PBEsol predicts that a neutral missing Ga atom (V_Ga) (site 2 of 4) in triclinic InGa4BP6 in P1, no. 1 (24-atom cell, from the pure elements) (remark: doubtful) has a formation energy of 3.47 eV.
PET-MAD-S 1.6 (machine-learned potential) gives neutral interstitial Ca (Ca_i) in monoclinic CaIn2SnTe4 in P2/m, no. 10 (32-atom cell, from the pure elements) a formation energy of -1.48 eV.
PBEsol+D3(BJ) gives a neutral missing Ga atom (V_Ga) (next to 1 As and 3 Sb) in monoclinic ordered Ga0.8Al0.2As0.4Sb0.6 in Cm, no. 8 (30-atom cell, from the pure elements) (remark: doubtful: it includes the strain energy of another functional's geometry) a formation energy of 2.38 eV.
PBEsol gives a neutral La-on-Ca antisite (La_Ca) in trigonal CaLa2Te3 in P-3m1, no. 164 (24-atom cell, from the pure elements) a formation energy of 0.13 eV.
LDA+SOC predicts that a neutral missing Au atom (V_Au) in cubic AgAuSn in F-43m, no. 216 (24-atom cell, from the pure elements) (remark: doubtful: it includes the strain energy of another functional's geometry) has a formation energy of 1.45 eV.
WC gives neutral interstitial Ge (Ge_i) in monoclinic SrGeN2 in P2_1/c, no. 14 (32-atom cell, from the pure elements) (remark: doubtful: it includes the strain energy of another functional's geometry) a formation energy of 3.84 eV.
HSE06 predicts that a neutral missing N atom (V_N) (next to 3 Ga and 3 In) in rhombohedral ordered In0.75Ga0.25N in R-3m, no. 166 (32-atom cell, from the pure elements) (remark: doubtful: it includes the strain energy of another functional's geometry) has a formation energy of 1.73 eV.
LDA predicts that neutral interstitial Mo (Mo_i) in triclinic TlMo2O2Cl7 in P-1, no. 2 (24-atom cell, from the pure elements) (remark: doubtful: it includes the strain energy of another functional's geometry) has a formation energy of 1.08 eV.
r2SCAN predicts that a neutral Te vacancy (site 3 of 5) in La4SbTe7 in P-4m2 (24-atom cell, from the pure elements) (remark: doubtful) has a formation energy of 0.23 eV.
r2SCAN predicts that a neutral Ti-on-Hf antisite in a sheet of HfTiSSe3 (36-atom cell, from the pure elements) has a formation energy of 0.75 eV.
MACE-MPA-0 (machine-learned potential) gives a neutral Li interstitial in MgCd7Se6Te2 in C2 (32-atom cell, from the pure elements) a formation energy of -0.56 eV.
LDA predicts that a neutral Se-on-S antisite (site 2 of 5) in Pb5Sn2S5Se2 in Cm (42-atom cell, from the pure elements) (remark: doubtful: it includes the strain energy of another functional's geometry) has a formation energy of 0.11 eV.
r²SCAN+SOC gives a neutral Cu-on-Zn antisite in La4CuZn in P4/mmm (24-atom cell, from the pure elements) (remark: doubtful: it includes the strain energy of another functional's geometry) a formation energy of 0.47 eV.
MS1 predicts that a neutral missing Ta atom (V_Ta) (next to 4 Ta and 4 W) in tetragonal Ta3W in P4/mmm, no. 123 (32-atom cell, W-rich) (remark: doubtful: it includes the strain energy of another functional's geometry) has a formation energy of 4.04 eV.
HSE06 gives a neutral missing Ba atom (V_Ba) in cubic Ba2RuAlO6 in Fm-3m, no. 225 (30-atom cell, from the pure elements) (remark: not the ground state; doubtful: it includes the strain energy of another functional's geometry) a formation energy of 9.90 eV.
BEEF-vdW gives a neutral Zn vacancy in SrMg4Zn in Pmma (48-atom cell, from the pure elements) (remark: doubtful: it includes the strain energy of another functional's geometry) a formation energy of 0.74 eV.